Formula & Case & Functional & Remark & Result \\
\hline
non-crystalline In-Ga oxide of metal composition In:Ga = 1:1 & In atom (bonded to 6 O; 3.26 Å from the defect) at an O vacancy (charge +2; the missing O was bonded to 2 In and 1 Ga; nearest metals In at 2.1 Å, Ga at 2.5 Å, In at 2.6 Å, In at 3.2 Å and In at 3.3 Å) & HSE06 on r2SCAN geometries & such values missed their lab check, which had only other elements; a learned potential made the glass; includes a lasting rearrangement of the glass & quadrupole coupling constant C_Q of ¹¹⁵In 216 MHz \\
dimerized Ge(100) slab (2×1 reconstruction, one terminal H per dimer atom) & gain peak (mostly the antisymmetric N-C stretch of CH3 bonded to N) in the infrared difference spectrum (after less before, reacting groups only, field normal to the surface, 20 cm-1 line width) of the step Ge-H* + SiMe3(NMe2) → Ge-NMe2* + SiHMe3, lateral cell size 1.3 nm² & r2SCAN+rVV10 & the product may have lower forms & harmonic frequency 1180 1/cm \\
Hf2Si2O5N2 in non-crystalline form & reaction Hf-O + HF → Hf-F + H-O of one molecule with one Hf-O bond, at one 1.89 Å bond picked as typical, with the attacked Hf bonded to 3 O and 2 N, and the leaving O to 1 Si and 1 Hf at an angle of 157° to the bond, at the transition state & r2SCAN+rVV10 & a learned potential made the glass; the attacked bond doesn't fully break & imaginary frequency ωi of the unstable mode in an otherwise rigid glass 221 1/cm; d(Hf–O) between the attacked and leaving atoms 2.08 Å; r(Hf_attacked–F_molecule) 2.10 Å; separation of the migrating hydrogen from the molecule-derived fluorine 1.56 Å; separation between the departing oxygen and the hydrogen being transferred 1.02 Å \\
clean Si(001)-(2×1) & reaction PH3(g) → PH2* + H* (dissociative adsorption) at the two atoms of one dimer (bare Ge and bare Ge), 2.36 nm² slab cell & r2SCAN+rVV10 & not checked against measurements & ΔE_rxn from the separated reactants to the product -1.66 eV \\
a-Si3N4 with 4.3 NH2/nm² and 4.3 NH/nm² & reaction MoOF4 → MoOF3* + F* at a full inhibitor layer of acetic acid (bound by AcOH + NH2* → C2H3O2* + NH3; 4.3 per nm²), less one molecule per cell,, lateral cell area: 1.16 nm² & HSE06-D3(BJ)//r2SCAN+rVV10 & not checked against measurements; its edge-sharing tetrahedra may be unusually reactive; one patch of a glass that a learned potential made; other bonds change too; the slab has a lower form & ΔE_rxn (separated reactants → adsorbed products) -1.55 eV \\
[GeCl3(OH)3]²⁻ dissolved in water & S = 0 state in an octahedral environment & B3LYP-D4/C-PCM with 12 explicit outer waters & - & mean Ge–Cl bond distance 2.440 Å; d_avg(Ge–OH) 1.859 Å; number of hydrogen bonds donated to outer-sphere water molecules 2; no. of H-bonds accepted from outer H₂O 9 \\
amorphous SiO2 with 4.1 Si-CH3 groups/nm² & C atom (in a molecule with no bond to the surface; bonded to 2 H, N and C) of intact adsorbed (3-aminopropyl)triethoxysilane, surface concentration Γ = 0.69 nm⁻² & PBEsol ΔSCF on r2SCAN+rVV10 geometries & its lab check passed, but had no case like this; one small patch, and a learned potential made the glass & C 1s XPS peak position on a binding-energy scale zeroed at the adsorbate-free surface's vacuum level and calibrated with one measured line 289.92 eV \\
w-Al0.75Sc0.25N:(Zn,O) with Zn substituting 8.33% of cations and O substituting 8.33% of anions & zero stress, single Al32Sc12Zn4N44O4 SQS, monodomain state & r2SCAN+rVV10 & - & clamped-ion contribution to the piezoelectric constant e33 -0.50 C m⁻²; relaxed-ion minus clamped-ion piezoelectric constant e33 2.85 C m⁻²; C33 (clamped-ion) 380 GPa \\
HCl-induced Ge-Ge bond breaking in Ge(GeH3)(OH)2-GeH3 (a germanium cluster model) in water & 1 M pre-complexed etchant, +3 explicit H2O, direct reaction, no adduct formed & ωB97M-V/C-PCM//B3LYP-D4 & this method missed its lab check; in ωB97M-V/SMD it lies below a neighboring minimum, so is no barrier from that side & free energy of the second transition state (2 hydrogen transfers) with respect to the isolated reactants at 25 °C 120.8 kJ mol⁻¹ \\
a-SiO2 with OH:Si = 1:6 (Si36O75H6 cell) & reaction Si-OH + H2O → Si-OH + H2O of one molecule with one Si-OH bond, attack on the Si of one SiO4 unit, at a 1.62 Å bond selected for a low-lying product, leaving O attached to 1 H and 1 Si at an angle of 116° & rev-vdW-DF2 on r2SCAN+rVV10 geometries & the same calculation in r2SCAN+rVV10 missed its lab check on reaction energies; the glass is a bond-switching model; an exchange, so it measures only a rearrangement of the glass & E_products − E_reactants (free molecule and empty glass as reactants, byproduct removed to the gas phase) -0.08 eV \\
the reaction Al(N(CH3)2)2* + TiI4* → Al(N(CH3)2)2I* + TiI3* on Al-terminated Al3Ti(110) & - & harmonic transition-state theory on r2SCAN+rVV10//rev-vdW-DF2 & the same calculation in rev-vdW-DF2 missed its lab check on barriers; may include the slab's own magnetism; the saddle is only one stage's, and another may be higher; DFT didn't follow the whole path & log10 of the forward rate constant in s⁻¹ at 200 °C, per site at unit coverages 9.3; log10 of the forward rate constant in s⁻¹ at 300 °C, per site at unit coverages 9.7; log10 of the forward rate constant in s⁻¹ at 400 °C, per site at unit coverages 10.1; log₁₀(k_−1/s⁻¹), reverse step, per site with θ = 1 for each reacting adsorbate, T = 300 °C 8.1 \\
F in place of one Ti atom 3.1 Å below the Si/Ti-terminated TiSi(210) surface & axes b < c < a, F relaxes off the site & rev-vdW-DF2 & this method missed its lab check on pure metals & formation energy of substitutional F on the Ti site relative to HF(g) − 1/2 H2(g) and Ti(s) 3.22 eV; segregation energy relative to the equivalent site 5.1 Å below the surface (negative if this site is favored) -0.64 eV \\